Calculated properties

We ran r²SCAN+U on Pb8Cu2O9 (P1) and found that its heat of formation is -1.12 eV/atom. When Be2GeSiN4 (Pc) is calculated with r2SCAN, the shear elastic modulus is 171 GPa and the Young's modulus is 409 GPa. When Pt2CuSn2 (P-3m1) is calculated with r²SCAN+rVV10, the shear elastic modulus is 33 GPa and the Young's modulus is 91 GPa. We ran r²SCAN, from the optical spectrum on Sn2SbO6 (P42/mnm) and found that its Drude plasma energy ħω_p is 2.66 eV. We ran r2SCAN on VNiPt2 (I4/mmm) and found that its atomic volume is 13.5 A^3/atom. When Ga3P4H3 (Cmc21) is calculated with HSEsol, the heat of formation is -0.26 eV/atom. When PtSc6N4 (114) (I4/mmm) is calculated with r2SCAN, the surface energy γ is 1.42 J/m^2. When BePo (P63mc) (temperature: 300) is calculated with Boltzmann equation in r²SCAN, the directionally averaged lattice thermal conductivity κL at room temperature from the r2SCAN phonon BTE is 36.18 W/m·K, the r2SCAN BTE phonon thermal conductivity κph in the direction of poorest heat conduction at room temperature is 35.10 W/m·K, the κL anisotropy (max/min) at room temperature from the r²SCAN phonon BTE is 1.05, the average phonon broadening relative to mode frequency at room temperature from the BTE with the r2SCAN functional is 0.59 % and the wave-like tunneling fraction of the lattice thermal conductivity at room temperature from the Boltzmann transport equation with r2SCAN is 0.08 %. When Na4ScAs (P4/nmm) is calculated with r2SCAN, the ρ is 1.80 g/cm^3, the energy above the convex hull of competing phases is 60 meV per atom, the crystal binding energy relative to isolated atoms is 2.34 eV/atom and the DOS(EF) is 0.48 per eV per atom. When Cu3MoO6 (Pa-3) is calculated with r²SCAN+U, the largest site-resolved magnetic moment is 0.67 μB, the magnetization is 0.00 T and the energy of the lowest non-ferromagnetic order relative to the ferromagnetic state is -21 meV per magnetic atom. When Pd3Ag2Zn (P4/mmm) is calculated with r2SCAN, the theoretical energy gap is 0.00 eV. When 1T-TiSe2 (wavelength: 700, thickness: 10) is calculated with r²SCAN+D4, the minimum plasma energy over polarizations is 0.53 eV, the second-highest principal plasma energy divided by the highest is 1, the R(700 nm) is 52 %, the −ε′/ε″ (700 nm) is 0.11, the CIELAB L* is 66 and the a* (redness/greenness) is 15. We ran r2SCAN on NaMgGeTe3 (P-31m) and found that its heat of formation is -0.72 eV/atom. We ran HSE06 on Be3WN4 (P-43m) and found that its theoretical energy gap is 4.46 eV. We ran r²SCAN+U on Nd3Ni2Ta3O14 (C2) and found that its ρ is 7.76 g/cm^3 and its energy above the convex hull of competing phases is 59 meV per atom. We ran r2SCAN on Y2Sc4O9 (P63cm) (temperature: 300) and found that its maximum directional lattice thermal conductivity at room temperature from the Boltzmann transport equation with r2SCAN is 6.78 W/m·K, its direction-averaged phonon thermal conductivity of the isotopically pure crystal at room temperature from the Boltzmann transport equation with r2SCAN is 6.78 W/m·K, its four-phonon contribution to the total scattering rate of heat-carrying phonons at room temperature (BTE, r2SCAN) is 4.7 %, its cutoff MFP giving half of the total lattice thermal conductivity at room temperature by the BTE with the r2SCAN meta-GGA is 35.2 nm, its phononic thermal conductivity κph parallel to the crystallographic a axis at room temperature from the BTE at the r2SCAN level is 6.78 W/m·K and its BTE-calculated b-direction phonon thermal conductivity κph at room temperature in r2SCAN is 6.78 W/m·K.